## Zr8Ge2C3N3 (P-3m1), neutral Ge vacancy, 48-atom cell
PBEsol results
average DOS within approximately ±0.4 eV of the Fermi level: 0.322 states/eV per atom

## Al3Ga2La3O14Sn (#150)
PBEsol results
remark: doubtful
harmonic average of the effective mass of holes over crystal directions: 3.114 m_e

## (001) K2NaNbSe4 surface (#121), 10.9 Å film
HSE06 results
mean NN distance: 2.689 Å
film thickness (nucleus to nucleus): 10.20 Å
minimum nearest-neighbour distance: 2.380 Å

## (11-20) Cu3Sr surface (#194), 10.4 Å film
HSE06 results
electron work function: 3.10 eV

## TiAu2 (I4/mmm), Lu substituting for Au, 1 in 18
OFR2 results
remark: doubtful: it includes the strain energy of another functional's geometry
energy of substitution: 1.26 eV

## Sc4ZrZn (P4/mmm)
r2SCAN+D3(BJ)-ATM results
formation enthalpy: -0.12 eV/atom

## Al5InN5P (#8), neutral antisite P on the N sublattice (site 4 of 5), 36-atom cell, from the pure elements
PET-MAD-S 1.6+D3(BJ) (machine-learned potential) results
formation enthalpy: 3.48 eV

## RhPd2In4 (I4/mmm), neutral C interstitial, 28-atom cell
LDA results
average DOS within approximately ±0.4 eV of the Fermi level: 0.463 states/eV per atom